Computed values

Compound & Symmetry & System & Method & Remark & Result \\
\hline
amorphous HfO$_2$ surface with 6.7 OH groups per nm² following the reaction MoOCl$_4$ → MoOCl$_3$* + Cl* & - & H2 adsorbed, 1.19 nm² surface unit cell, gas-phase pressure of 10 Pa & transition-state theory on HSE06-D3(BJ)//r2SCAN+rVV10 & not checked against measurements; one patch of a glass that a learned potential made; the precursor's own reaction is doubtful; the reference surface relaxed to a lower form & log10 of the equilibrium fractional coverage of the molecular (non-dissociated) precursor state at 250 °C, ignoring its reactions -6.5 \\
step c-[CH$_2$CH$_2$CHCHCH](ad) → CpH(ad) + H(ad) on the (321) facet of Mo & - & - & rev-vdW-DF2 & - & C–H distance in the transition state, breaking bond 1.53 Å; magnitude of the TS imaginary frequency with the slab atoms held fixed 870 cm^-1; q$_{Bader}$(ads) at the TS -0.72 e; ΔE$_{ZPE}$‡ for the forward reaction -0.13 eV \\
cubic Rh & Fm$\bar{3}$m & (111) coherent twin boundary, 2% biaxial tensile strain in the plane & RPBE on r2SCAN geometries & not checked against measurements & fault energy per unit area 73.7 mJ/m² \\
amorphous SiO$_2$ surface with an OH density of 4.1 nm⁻² & - & reaction [C2H2N3]* + Mo(CO)6 → [C2H2N3]Mo(CO)5* + CO at a full inhibitor layer of 1,2,4-triazole (bound by triazole + OH* → C2H2N3* + H2O; 3.4 per nm²), less one molecule per cell,, lateral cell area: 1.45 nm² & ωB97M-V//r2SCAN+rVV10 & not checked against measurements; from a constrained structure, not a true saddle; one patch of a glass that a learned potential made; the slab has a lower form & transition-state energy referenced to the reactants at infinite separation 0.74 eV; activation energy from the adsorbed state 1.49 eV \\
product complex of the gas-phase oxygen transfer Ru(C6H6) + N2O → RuO(C6H6) + N2 & - & on the triplet surface & ωB97X-D3(BJ) & - & Ru–N distance for the extra bond between the two reactants 2.06 Å; order of the additional ruthenium-nitrogen bond between the two reacting species from Mayer analysis 0.39; Hirshfeld charge of the first reactant fragment 0.36 e; sum of atomic spin populations over the first reactant 1.11 \\
(111) surface of silicon with one F atop every top-layer Si atom & - & etch step (*Si)3SiF + CF2(g) → (*Si)2SiF-CF2-*Si (CF2 inserting into the Si-Si back bond), lateral cell area of 1.15 nm² & r2SCAN+rVV10 & - & Si-C distance at the transition state (a bond that the reaction forms, shorter of two) 2.05 Å; Si-C distance at the transition state (a bond that the reaction forms, longer of two) 3.12 Å; Si-Si interatomic distance at the saddle point, a bond the reaction breaks 2.42 Å; minimum possible magnitude of the TS imaginary frequency 29 cm^-1 \\
HF$_2$⁻-induced rupture of the Si–Cl bond of Si(OH)$_3$-Cl in aqueous media & - & 3 extra explicit H2O, [etchant] = 1 M, associative pathway & r2SCAN-D4/SMD//B3LYP-D4 & this method missed its lab check & Gibbs free energy of the reactant complex relative to the separated reactants at 25 °C -3.9 kJ mol⁻¹; free energy of TS1 (Si–F formation with H transfer) relative to the isolated reactants at 25 °C 24.1 kJ mol⁻¹; Gibbs free energy change for forming the intermediate adduct from the separated reactants at 25 °C -8.6 kJ mol⁻¹; Gibbs free energy change ΔG on going from the separated reactants to the second TS (Si–Cl scission) at 25 °C -4.8 kJ mol⁻¹; Gibbs energy ΔG of the post-reactive complex relative to the reactants at infinite separation (25 °C) -74.8 kJ mol⁻¹ \\
bare W(110) surface & - & reaction [S]* + TaCl5 → Cl* + [S]TaCl4* at a full inhibitor layer of butanethiol (bound by BuSH → C4H9* + S* + ½ H2; 2.7 per nm²), lateral cell area: 1.48 nm² & optB88-vdW//r2SCAN+rVV10 & not checked against measurements; an unconfirmed saddle & transition-state energy referenced to the reactants at infinite separation -0.14 eV; activation energy from the adsorbed state 0.84 eV \\
trisilylamine adsorbed on bare Co(0001) & - & coverage 1.19 per nm², reacted: split into Si3NH8 (on Co) and H (on Co), 1 Si-H bond opened & vdW-DF2 & the same calculation in r2SCAN+rVV10 missed its lab check; other products may be lower & E$_{ads}$ for reactive adsorption from the gas phase (negative if exothermic) -0.88 eV \\
the gas-phase reaction Mg(OtBu)2 → Mg(OH)(OtBu) + Me2C=CH2 & - & - & CCSD(T)//PBE0-D3(BJ) & not checked against measurements & 298 K reaction enthalpy 60.1 kJ mol⁻¹ \\
bulk Al$_2$O$_3$ crystal & R-3c & etch reaction 1/2 Al2O3(s) + 3 Hacac(g) → Al(acac)3(g) + 1.5 H2O(g) & ωB97M-V//r2SCAN+rVV10 & only r2SCAN+rVV10 has a lab check's verdict & overall reaction energy, normalized per atom removed -0.37 eV \\
a-InZnO (In:Zn = 1:3) & - & O atom (bonded to 1 In and 3 Zn; 3.02 Å from the defect) at an O vacancy holding two H (charge 0; as two H on metals; the missing O was bonded to 1 In and 3 Zn; nearest metals Zn at 2.1 Å, Zn at 2.1 Å, Zn at 2.3 Å, In at 2.3 Å and Zn at 3.2 Å) & LAK on r2SCAN geometries & such values missed their lab check; a learned potential made the glass & electric quadrupole coupling constant C_Q of the O-17 nucleus -1.16 MHz \\
ion-pair production in the gas phase (e + TaCl$_4$I → TaCl$_3$I⁺ + Cl⁻ + e) & - & - & ωB97M-V//ωB97X-D3(BJ) & not checked against measurements & thermochemical threshold at 0 K 7.03 eV \\
(Ca, Hf)-codoped w-AlN with Ca on 8.33% and Hf on 8.33% of cation sites & - & (0001) film, +1% biaxial strain, one Al$_{40}$Ca$_4$Hf$_4$N$_{48}$ SQS, single-domain & LDA & the same calculation in r2SCAN+rVV10 missed its lab check & effective piezoelectric coefficient d$_{33}$,f of a clamped film along the film normal 8.74 pm/V \\
non-crystalline In–Ga–Zn oxide with [In]:[Ga]:[Zn] = 1:3:6 & - & In atom (bonded to 5 O; 2.73 Å from the defect) at interstitial H (charge -1; as H on metal; nearest metals Zn at 1.7 Å, In at 1.8 Å, In at 2.7 Å, Zn at 3.3 Å and In at 3.4 Å) & LAK on r2SCAN geometries & such values missed their lab check, which had only other elements; a learned potential made the glass; usually not the lowest form at this charge & ¹¹⁵In quadrupole coupling C_Q (eQV_zz/h) 188 MHz \\
dissociation of adsorbed Si$_3$H$_8$ into adsorbed SiH$_3$SiH$_2$ and SiH$_3$ on the Si-terminated (112) surface of tetragonal MoSi$_2$ & - & - & harmonic transition-state theory on optB88-vdW//rev-vdW-DF2 & the same calculation in rev-vdW-DF2 missed its lab check on barriers & log10 of the forward rate constant in s⁻¹ at 200 °C 5.5; log10 of the forward rate constant in s⁻¹ at 300 °C 6.6; log10 of the forward rate constant in s⁻¹ at 400 °C 7.4; base-10 logarithm of the per-site reverse rate constant in s⁻¹ at 300 °C and unit coverages -4.6; reactive sticking coefficient at 300 °C (log10) -4.5 \\
MoO$_2$I$_2$ adsorbed on the Si-terminated Mo$_5$Si$_3$(110) surface & - & - & RPBE//rev-vdW-DF2 & the same calculation in rev-vdW-DF2 missed its lab check on binding energies & Gibbs free energy change on adsorption (harmonic) at 200 °C and 10 Pa -0.03 eV; Gibbs free energy change on adsorption (harmonic) at 300 °C and 10 Pa 0.27 eV; Gibbs free energy change on adsorption (harmonic) at 400 °C and 10 Pa 0.56 eV \\
cubic Al & Fm$\bar{3}$m & Mn_Al–F_Al pair (with F off-center), 108-site cell, d$_{pair}$ = 4.26 Å, site-to-site distance 2.82 Å, no host neighbors in common, CN(F–Al) = 3 & r²SCAN & - & local magnetic moment on Mn 3.37 μB; local magnetic moment on F 0.00 μB \\
TaHF$_4$* + H* → TaF$_4$* + H$_2$* on Al-terminated Al$_3$Ta(110) & - & - & rev-vdW-DF2 & this method puts whole depositions too far uphill & Δ$_r$E for separately adsorbed species 0.12 eV \\
SiH3N(CH3)2 adsorbed on Co/Si-terminated CoSi(100) & - & - & rev-vdW-DF2 & this method missed its lab check on binding energies; some starts fell apart, so it may be short-lived & Gibbs free energy change on adsorption (harmonic) at 200 °C and 10 Pa -0.63 eV; Gibbs free energy change on adsorption (harmonic) at 300 °C and 10 Pa -0.35 eV; Gibbs free energy change on adsorption (harmonic) at 400 °C and 10 Pa -0.06 eV \\
bare cubic TaN(100), distorted & - & surface Ta atom (bonded to H and 5 N, and to B of the adsorbate; 0.6 Å below the adsorbate-free surface's top heavy atom; one of 2 alike) beside reacted B2H6 (rearranged), coverage 0.65 per nm² & RPBE ΔSCF on r2SCAN+rVV10 geometries & its lab check passed, but had no case like this; the thin slab distorts; the surface is metastable, as it has a lower form; the slab is probably too thin, so it may be 0.4 eV off; other products may be lower & Ta 4f7/2 chemical shift referenced to the substrate's own Ta 4f7/2 line -0.28 eV \\
gas-phase reaction GaCl2(NHMe) → GaHCl2 + HN=CH2 & - & - & ωB97M(2)//PBE0-D3(BJ) & not checked against measurements & 298 K reaction enthalpy 145.1 kJ mol⁻¹ \\
Si_Hf–V_O complex at the 180° (010) domain wall in orthorhombic Pca2_1 Hf$_{0.5}$Zr$_{0.5}$O$_2$ & - & with the tetragonal pattern reversed and the polar layers in register, which is locally Pbca, cations ordered in planes that alternate along c, charge 0, defect at (0, 0, 0) and (0.25, -0.25, -0.25) of the non-polar parent's cell, 3-fold O site, one defect per 53 Å² of wall & r2SCAN+rVV10 & not checked against measurements; the defect partly reverses its neighbours & binding energy of the defect to the domain wall, positive for attraction -0.075 eV; abs(ΔE) between the two domains 0.071 eV \\
amorphous Ta$_2$O$_5$ surface with an OH density of 4.7 nm⁻² & - & reaction C4H12NOSi* + H* → C4H13NOSi at a full inhibitor layer of bis(dimethylamino)dimethylsilane (bound by SiMe2(NMe2)2 + H* → SiC4H12N* + C2H7N; 3.1 per nm²), lateral cell area: 1.27 nm² & r2SCAN+rVV10 & this method missed its lab check on layers' densities and losses; one patch of a glass that a learned potential made; the slab has a lower form & reaction barrier 0.53 eV; reaction energy before product desorption 0.52 eV; ΔE$_r$ (gaseous product desorbed) 2.19 eV; by-product desorption energy 1.67 eV \\
aqueous [Co(C4H4O5)(H2O)3] & - & octahedral, quartet, ligand bound by 1 alcohol OH and 2 carboxyl O, protonated at coordinated alcohol O; ligand, in any protonation state: L-malate & ωB97M-V/SMD//B3LYP-D4 with no outer waters & - & partial charge on Co from IAO population analysis 1.41 e; intrinsic atomic orbital charge on the L-malate ligand -1.66 e; mean IAO fragment charge per aquo ligand 0.08 e; q$_{IAO}$(most positive H) 0.435 e; spin population ρ$_s$(Co) 2.78 \\
beta-Si$_3$N$_4$ & - & P$_{N}$ center, charge -1, spin 1/2, on the N site with 3 Si at a mean 1.74 Å, about C1 symmetry, nucleus: Si with 4 N at 1.71 to 1.73 Å, 4.77 Å from the atom with the most spin & DD-PBE0 on HSE06 geometries & this charge is never the stable one & N↑ − N↓ in the atom's Voronoi cell 0.018 electrons \\
anatase TiO2 & I41/amd & Si on Ti's site next to a vacancy of Ti, in the lowest form on its migration path & HSE06 & a rival form or path lies close; not checked against measurements & lowest principal value of the defect elastic dipole, q = -4, Fermi energy at the valence-band maximum (expansion positive) -9.4 eV; P$_2$ (principal elastic dipole components ordered P$_1$ ≤ P$_2$ ≤ P$_3$, positive = expansive), q = -4, E$_F$ = E$_{VBM}$ 5.4 eV; maximum eigenvalue of the elastic dipole tensor P$_{ij}$ for q = -4 and E$_F$ = E$_{VBM}$ (positive = expansive) 8.1 eV \\
chain-C6 adsorbed on Si-terminated NbSi2(10-12) & - & chain-C6: a chain of bare carbon atoms & RPBE//rev-vdW-DF2 & the same calculation in rev-vdW-DF2 missed its lab check & ΔE$_{form}$ (ref. CH$_4$(g) and H$_2$(g)) 10.80 eV \\
a shorted capacitor of wurtzite Al0.75Y0.25N (0001) between Nb-ended NbN(111) electrodes & - & 8 cation planes thick, ordered alloy with zigzag chains of the rarer cation, rock-salt NbN strained to fit the film, abrupt single-domain model, planes counted from the interface that the polarization points away from & r2SCAN+rVV10 & not checked against measurements; the electrode is strained by up to 7.4%; an electrode reconstructed & mean QTAIM charge of the cations in cation plane 1 2.26 e; mean QTAIM charge of the cations in cation plane 2 2.27 e; mean QTAIM charge of the cations in cation plane 3 2.28 e; mean QTAIM charge of the cations in cation plane 4 2.28 e; mean QTAIM charge of the cations in cation plane 5 2.28 e; mean QTAIM charge of the cations in cation plane 6 2.28 e \\
low-density a-InGaZnO$_4$ (ρ = 5.53 g/cm³) & - & H that isn't a hydroxyl's at an O vacancy holding one H (charge 0; with one electron trapped on metals) & r²SCAN & not checked against measurements; a learned potential made the glass; such forms are almost never the stable ones; some sites may ionize in a larger cell & isotropic ¹H hyperfine coupling (mean over the 3 sites where it's bonded to 1 In and 1 Zn) 93 MHz \\
bare NiAl(110) & - & C atom (in C5CrO5; bonded to Cr, and to 2 Ni and 2 Al of the surface) of reacted Cr(CO)6 (split into C5CrO5 (on Al and Ni) and CO (on Ni)), coverage 1.08 per nm² & PBEsol ΔSCF on r2SCAN+rVV10 geometries & its lab check passed, but had no case like this; other products may be lower & Fermi-referenced C 1s XPS binding energy calibrated to a single measured peak 283.10 eV \\
an isolated pair of neutral W atoms & - & lowest electronic state found, relative to the separate atoms & scalar-relativistic PBE0 & not checked against measurements; lacks spin-orbit coupling, which matters here & pair potential V(r) at r = 1.1 Å 155.8 eV; pair potential V(r) at r = 1.2 Å 91.72 eV; pair potential V(r) at r = 1.3 Å 52.76 eV; pair potential V(r) at r = 1.4 Å 28.94 eV; pair potential V(r) at r = 1.5 Å 14.53 eV; pair potential V(r) at r = 1.6 Å 6.021 eV \\